Calculated properties

[DFT-r2SCAN] intermetallic ZrNi4Ga [F-43m, no. 216]: density of electronic states g(E) within roughly 0.4 eV on either side of the Fermi level = 0.792 states/eV per atom
[DFT-PBEsol] MgRu2Ge2 [P4/mbm], Pt substituting for Ru, 1 in 12: density of electronic states g(E) within roughly 0.4 eV on either side of the Fermi level = 0.369 states/eV per atom
[r²SCAN+rVV10] In4NAs3 [Amm2, no. 38], substitutional germanium on the arsenic site (Ge_As) (site 1 of 2), 1 of 12 replaced: density of electronic states g(E) within roughly 0.4 eV on either side of the Fermi level = 0.200 states/eV per atom
[DFT (LDA)] yttrium zirconium arsenide (YZrAs) [I4/mmm, no. 139], neutral interstitial yttrium (Y_i), 30-atom simulation cell: density of electronic states g(E) within roughly 0.4 eV on either side of the Fermi level = 0.759 states/eV per atom